First-principles data

r²SCAN gives Ga3 In4 Zn1 (C2/m, no. 12) a plasma frequency of 7.67 eV, a √⟨v_F²⟩ of 11.4 ×10⁵ m/s, a figure of merit ρ_0λ of 10.0 ×10⁻¹⁶ Ω m², a lowest Drude plasma frequency of 6.58 eV, an ω_p,max of 8.30 eV and a figure of merit ρλ along the optimal transport axis of 8.83 ×10⁻¹⁶ Ω m².
r²SCAN predicts that Ca6 Ga1 Ge2 (Immm, no. 71) has a plasma frequency of 2.07 eV, a √⟨v_F²⟩ of 3.20 ×10⁵ m/s, a figure of merit ρ_0λ of 53.1 ×10⁻¹⁶ Ω m², a lowest Drude plasma frequency of 1.08 eV, an ω_p,max of 3.22 eV and a figure of merit ρλ along the optimal transport axis of 33.0 ×10⁻¹⁶ Ω m².
r²SCAN predicts that Ti2MnPt9 (P4/mmm) has a plasma frequency of 3.28 eV, a √⟨v_F²⟩ of 3.28 ×10⁵ m/s, a figure of merit ρ_0λ of 17.3 ×10⁻¹⁶ Ω m², a lowest Drude plasma frequency of 3.11 eV, an ω_p,max of 3.37 eV and a figure of merit ρλ along the optimal transport axis of 16.4 ×10⁻¹⁶ Ω m².
r²SCAN predicts that Au2 La3 (P4/mbm, no. 127) has a plasma frequency of 2.76 eV, a √⟨v_F²⟩ of 2.84 ×10⁵ m/s, a figure of merit ρ_0λ of 19.6 ×10⁻¹⁶ Ω m², a lowest Drude plasma frequency of 2.71 eV, an ω_p,max of 2.86 eV and a figure of merit ρλ along the optimal transport axis of 18.7 ×10⁻¹⁶ Ω m².
r²SCAN gives Cr1 Mn3 Rh12 (P4/mmm, no. 123) a plasma frequency of 4.76 eV, a √⟨v_F²⟩ of 3.52 ×10⁵ m/s, a figure of merit ρ_0λ of 8.34 ×10⁻¹⁶ Ω m², a lowest Drude plasma frequency of 3.83 eV, an ω_p,max of 5.16 eV and a figure of merit ρλ along the optimal transport axis of 7.19 ×10⁻¹⁶ Ω m².
r²SCAN gives Au3 Mg1 Zr2 (P4/mmm, no. 123) a plasma frequency of 5.64 eV, a √⟨v_F²⟩ of 6.49 ×10⁵ m/s, a figure of merit ρ_0λ of 10.3 ×10⁻¹⁶ Ω m², a lowest Drude plasma frequency of 4.53 eV, an ω_p,max of 6.13 eV and a figure of merit ρλ along the optimal transport axis of 8.72 ×10⁻¹⁶ Ω m².
r²SCAN predicts that Ca1 Mg15 (P-6m2, no. 187) has a plasma frequency of 5.29 eV, a √⟨v_F²⟩ of 7.44 ×10⁵ m/s, a figure of merit ρ_0λ of 13.9 ×10⁻¹⁶ Ω m², a lowest Drude plasma frequency of 4.45 eV, an ω_p,max of 5.67 eV and a figure of merit ρλ along the optimal transport axis of 12.4 ×10⁻¹⁶ Ω m².
r²SCAN predicts that Al5 Ba2 Zn3 (P-4m2, no. 115) has a plasma frequency of 4.44 eV, a √⟨v_F²⟩ of 6.50 ×10⁵ m/s, a figure of merit ρ_0λ of 17.1 ×10⁻¹⁶ Ω m², a lowest Drude plasma frequency of 3.66 eV, an ω_p,max of 4.78 eV and a figure of merit ρλ along the optimal transport axis of 14.5 ×10⁻¹⁶ Ω m².
r²SCAN predicts that O6 Sb1 Sn2 (P42/mnm, no. 136) has a plasma frequency of 2.68 eV, a √⟨v_F²⟩ of 3.72 ×10⁵ m/s, a figure of merit ρ_0λ of 30.3 ×10⁻¹⁶ Ω m², a lowest Drude plasma frequency of 2.44 eV, an ω_p,max of 2.79 eV and a figure of merit ρλ along the optimal transport axis of 26.7 ×10⁻¹⁶ Ω m².
r²SCAN predicts that Co2 La2 Te1 (P63/mmc, no. 194) has a plasma frequency of 2.05 eV, a √⟨v_F²⟩ of 3.22 ×10⁵ m/s, a figure of merit ρ_0λ of 41.2 ×10⁻¹⁶ Ω m², a lowest Drude plasma frequency of 1.28 eV, an ω_p,max of 2.35 eV and a figure of merit ρλ along the optimal transport axis of 32.6 ×10⁻¹⁶ Ω m².
r2SCAN+U gives Cu3 La1 Ni4 O12 (Im-3, no. 204) a plasma frequency of 2.45 eV, a √⟨v_F²⟩ of 3.52 ×10⁵ m/s, a figure of merit ρ_0λ of 32.3 ×10⁻¹⁶ Ω m² and a transport spin polarisation of 100 %.
r²SCAN gives Cu1 Ga2 La1 Rh1 (P4/nmm, no. 129) a plasma frequency of 4.18 eV, a √⟨v_F²⟩ of 5.03 ×10⁵ m/s, a figure of merit ρ_0λ of 15.6 ×10⁻¹⁶ Ω m², a lowest Drude plasma frequency of 3.76 eV, an ω_p,max of 4.37 eV and a figure of merit ρλ along the optimal transport axis of 14.0 ×10⁻¹⁶ Ω m².
r²SCAN gives Al3 Ca2 Zn2 (C2/m, no. 12) a plasma frequency of 4.60 eV, a √⟨v_F²⟩ of 6.11 ×10⁵ m/s, a figure of merit ρ_0λ of 15.3 ×10⁻¹⁶ Ω m², a lowest Drude plasma frequency of 4.05 eV, an ω_p,max of 5.07 eV and a figure of merit ρλ along the optimal transport axis of 12.3 ×10⁻¹⁶ Ω m².
r²SCAN predicts that Ga1 Pd2 Sr2 (C2/c, no. 15) has a plasma frequency of 2.51 eV, a √⟨v_F²⟩ of 5.06 ×10⁵ m/s, a figure of merit ρ_0λ of 42.3 ×10⁻¹⁶ Ω m², a lowest Drude plasma frequency of 1.86 eV, an ω_p,max of 3.40 eV and a figure of merit ρλ along the optimal transport axis of 25.0 ×10⁻¹⁶ Ω m².
r²SCAN gives As2 Ca1 Hf1 (R-3m, no. 166) a plasma frequency of 2.01 eV, a √⟨v_F²⟩ of 5.78 ×10⁵ m/s, a figure of merit ρ_0λ of 71.5 ×10⁻¹⁶ Ω m², a lowest Drude plasma frequency of 1.71 eV, an ω_p,max of 2.14 eV and a figure of merit ρλ along the optimal transport axis of 63.8 ×10⁻¹⁶ Ω m².
r²SCAN predicts that Al5 Fe5 Y2 (Pmmm, no. 47) has a plasma frequency of 2.38 eV, a √⟨v_F²⟩ of 2.59 ×10⁵ m/s, a figure of merit ρ_0λ of 24.1 ×10⁻¹⁶ Ω m², a lowest Drude plasma frequency of 2.07 eV, an ω_p,max of 2.67 eV and a figure of merit ρλ along the optimal transport axis of 18.1 ×10⁻¹⁶ Ω m².